Within LDA on r2SCAN+rVV10 geometries, In_Zn at the 180° (21-30) domain wall in wurtzite ZnO (stepped IDB* (a kink each 2½ cells), propagating through movement of those kinks, net defect charge +1, one defect in each 89 Å² of wall) (remark: not checked against measurements; uncorrected for its images' field, which can attract the wall) is found to have a migration barrier for the domain-wall step through the defect, easier direction of 0.270 eV, a ΔE‡ of the domain-wall step through the defect, harder direction of 0.271 eV, an Ea for domain-wall motion past the defect (overall, easy direction) of 0.554 eV and a highest overall energy barrier for domain-wall motion past the defect in the harder direction of 0.556 eV. Within HSE06 on r2SCAN+rVV10 geometries, Cr_Ga at the 180° (21-30) domain wall in wurtzite GaN (stepped IDB* (a kink each 2½ cells), propagating through movement of those kinks, net defect charge 0, one defect in each 87 Å² of wall) (remark: not checked against measurements) is found to have a migration barrier for the domain-wall step through the defect, easier direction of 0.976 eV, a ΔE‡ of the domain-wall step through the defect, harder direction of 0.992 eV, an Ea for domain-wall motion past the defect (overall, easy direction) of 1.427 eV, a highest overall energy barrier for domain-wall motion past the defect in the harder direction of 1.430 eV and an intrinsic domain-wall motion barrier (no defect) for the same wall area of 1.137 eV. Zr-doped 180° (010) domain wall (Zr on the Hf site) in the polar orthorhombic Pca2_1 phase of HfO2 (tetragonal pattern preserved, polar layers aligned, ε = -2% biaxial ⊥ polar axis, q = 0, site (0, 0, 0) in the non-polar parent cell, 52 Å² of wall per defect, O kept within its cation tetrahedron during wall motion) was studied in r2SCAN on r2SCAN+rVV10 geometries (remark: not checked against measurements), where its migration barrier for the domain-wall step through the defect, easier direction equals 0.141 eV, its ΔE‡ of the domain-wall step through the defect, harder direction equals 0.184 eV, its Ea for domain-wall motion past the defect (overall, easy direction) equals 0.228 eV, its highest overall energy barrier for domain-wall motion past the defect in the harder direction equals 0.233 eV and its intrinsic domain-wall motion barrier (no defect) for the same wall area equals 0.190 eV. Fe in place of Ti at the 180° domain wall on (110) in tetragonal PbTiO3 (with a and b clamped to SrTiO3, charge -1, defect at (0.5, 0.5, 0.5) of the non-polar parent's cell, one defect per 91 Å² of wall) was studied in HSE06 on r2SCAN+rVV10 geometries (remark: not checked against measurements; uncorrected for its images' field, which can attract the wall; may not be converged with the cell's length), where its migration barrier for the domain-wall step through the defect, easier direction equals 0.186 eV, its ΔE‡ of the domain-wall step through the defect, harder direction equals 0.187 eV, its Ea for domain-wall motion past the defect (overall, easy direction) equals 0.466 eV and its highest overall energy barrier for domain-wall motion past the defect in the harder direction equals 0.467 eV. Within PBEsol on r2SCAN+rVV10 geometries, Sc_Zn at the 180° (21-30) domain wall in wurtzite ZnO (stepped IDB* (a kink each 2½ cells), propagating through movement of those kinks, net defect charge +1, one defect in each 89 Å² of wall) (remark: not checked against measurements; uncorrected for its images' field, which can attract the wall) is found to have a migration barrier for the domain-wall step through the defect, easier direction of 0.208 eV, a ΔE‡ of the domain-wall step through the defect, harder direction of 0.208 eV, an Ea for domain-wall motion past the defect (overall, easy direction) of 0.543 eV and a highest overall energy barrier for domain-wall motion past the defect in the harder direction of 0.543 eV. Within PBEsol on r2SCAN+rVV10 geometries, Gd-doped 180° (100) domain wall (Gd on the Zr site) in the polar orthorhombic Pca2_1 phase of ZrO2 (DW type: tetragonal pattern conserved with no polar-layer offset, charge: -1, defect position in nonpolar parent cell: (0, 0, 0), DW area per defect: 51 Å², DW motion: O stays in its cation tetrahedron) (remark: not checked against measurements; the fixed cell favours places midway through a step; depends on the cell's width; uncorrected for its images' field, which can attract the wall) is found to have a migration barrier for the domain-wall step through the defect, easier direction of 0.013 eV, a ΔE‡ of the domain-wall step through the defect, harder direction of 0.017 eV, an Ea for domain-wall motion past the defect (overall, easy direction) of 0.271 eV and a highest overall energy barrier for domain-wall motion past the defect in the harder direction of 0.275 eV. Within r2SCAN on r2SCAN+rVV10 geometries, Sr-for-Pb substitution at the (110) 180° domain wall of tetragonal PbTiO3 (strained to match SrTiO3 in a and b, defect carrying charge 0 at (0, 0, 0) in units of the non-polar parent's lattice vectors, sheet density of one defect per 91 Å² of wall) (remark: not checked against measurements) is found to have a migration barrier for the domain-wall step through the defect, easier direction of 0.305 eV, a ΔE‡ of the domain-wall step through the defect, harder direction of 0.306 eV, an Ea for domain-wall motion past the defect (overall, easy direction) of 0.450 eV, a highest overall energy barrier for domain-wall motion past the defect in the harder direction of 0.450 eV and an intrinsic domain-wall motion barrier (no defect) for the same wall area of 0.353 eV.